- CoTeSe in Pmn21, #31, transition: Curie: PBE force theorem, mean field mean-field Curie temperature by the force theorem 232 K